DFT results

Ti2WAl3 in P-3m1 / DFT (PBEsol) / lowest zone-center optical phonon frequency (negative if imaginary): 136.1 1/cm / 300 K lattice-scattering resistivity in the basal plane: 45.79 uOhm cm / phonon contribution to the c-axis resistivity at 300 K: 14.73 uOhm cm / λ: 0.251 / electron mean free path at 300 K: 8.802 nm
TiIrAl5 in P4/mmm / DFT (r2SCAN) / lowest zone-center optical phonon frequency (negative if imaginary): 147.8 1/cm